Simulation summary

Q: What does SCAN give for orthorhombic TiCoCuAl in Pmm2, orthorhombic?
A: The calculated band gap E_g is 0.0 eV.

Q: What does DFT (PBE) give for hexagonal ordered Ta0.5Nb0.5P in P-6m2, hexagonal?
A: The bulk elastic modulus is 193 GPa.

Task: estimate the PET-OMAD-S+D3(BJ) (machine-learned potential) result for rhombohedral In2GaAlS6 in R3, rhombohedral (under 4 GPa pressure).
Answer: volume per atom 18 Å³ per atom

Task: estimate the WC result for hcp Pb in P6_3/mmc, hexagonal.
Answer: electronic DOS in a window of about ±0.2 eV centered on the Fermi energy 0.536 states/eV per atom